Calculations on a random alloy of MgW0.65Mo0.35O4 (P2/c) with HSE06 yield an Ec(k ≈ (0, 0.34, 0)) − E_VBM of 4.35 eV, an Ec(k ≈ (0.26, 0.36, −0.25)) − E_VBM of 4.55 eV, an Ec(k ≈ (0.4, 0.29, 0.11)) − E_VBM of 4.56 eV, an Eg to the CB edge at Γ of 4.56 eV and an Ec(k ≈ (0.5, 0.44, 0)) − E_VBM of 4.59 eV.
Calculations on the (N_C + Be_C) complex in cubic diamond (C) with HSE06 yield a (+/0) defect level above the top of the valence band of 0.19 eV, a (+/0) defect level below the bottom of the conduction band of 5.12 eV, a (0/-) defect level above the top of the valence band of 1.26 eV and a (0/-) defect level below the bottom of the conduction band of 4.04 eV.
With r2SCAN, we obtain for the (001) facet of Ge1 O5 Sc2 (C2/c, monoclinic) (top layer a half-occupied layer of O, then GeO, Sc, a half-occupied layer of O and O) an outward relaxation of surface O atoms relative to the slab center of -0.74 Å.
With r²SCAN+rVV10 with HSE06 band edges, we obtain for the point defect Vac_In in In2 Li2 Se6 Si1 (Cc, monoclinic) (site at 0.34 0.07 0.01, multiplicity 4, Wyckoff letter a) (remark: further charges may be stable) a number of unpaired electrons in the +2 charge state of 1, a number of unpaired electrons in the +1 charge state of 0.00, a number of unpaired electrons in the -1 charge state of 0.00 and a number of unpaired electrons in the -3 charge state of 0.00.
Calculations on the (10-10) facet of B1 Ge2 Mn6 (P-62m, hexagonal) (top layer Mn, then Ge) with r2SCAN yield a sphere-integrated magnetisation of the outermost manganese atoms of 3.88 Bohr magnetons.
Calculations on the point defect Ti_Zr in ordered Zr0.75Ti0.25O2 (I-42m, tetragonal) (4d position, fractional coordinates 0, 0.5, 0.25) with r²SCAN with HSE06 band edges (remark: further charges may be stable) yield a number of unpaired electrons in the +3 charge state of 1, a number of unpaired electrons in the +2 charge state of 0.00, a number of unpaired electrons in the 0 charge state of 0.00 and a number of unpaired electrons in the -1 charge state of 1.
With r²SCAN+rVV10 with HSE06 band edges, we obtain for the point defect Al_i in Al2 Se3 (Cc, monoclinic) (at the allowed chemical potentials that minimize its formation energy) a formation energy at the VBM for charge state +3 of -2.48 eV, a formation energy at the VBM for charge state +2 of -1.01 eV, a formation energy at the VBM for charge state +1 of 0.06 eV, a formation energy at the VBM for charge state 0 of 2.67 eV and a formation energy at the VBM for charge state -1 of 5.35 eV.
Calculations on the point defect W_Nb in Nb2 O15 P4 (P21, monoclinic) (site at 0.22 0.98 0.9, multiplicity 2, Wyckoff letter a) with r²SCAN with HSE06 band edges (remark: further charges may be stable; Its formation energy is below zero at every Fermi level, so either the crystal takes up this defect in bulk, or a competing phase that would limit it isn't listed) yield a number of unpaired electrons in the +1 charge state of 0.00 and a number of unpaired electrons in the 0 charge state of 1.